crystal	space group	theory	formation energy from the elements [eV/atom]	observed
CaSO$_{3}$	Pnma, No. 62	PBE	-2.13	CaSO3 (phase not stated): formation enthalpy = -1156 kJ/mol (298 K)
MgSiO$_{3}$	Imm2, No. 44	LDA	-2.89	MgSiO3 (enstatite, Pbca): formation enthalpy = -1545.6 kJ/mol (298 K, assessed for consistency with phase equilibria)